At the PBEsol level, ordered InAs0.5Sb0.5 (space group #21) (uniaxially strained by -1% along [100]) shows a density of states within about 0.2 eV of the Fermi energy of 0.398 states/eV per atom, an elastic strain energy of 0.520 meV/atom and an axial stress under uniaxial loading (tensile positive) of -0.665 GPa.